r²SCAN run on Sr₄HfTiO₈ [C2/m, no. 12] finished: density = 5.81 g/cm³, cohesive energy = 6.31 eV/atom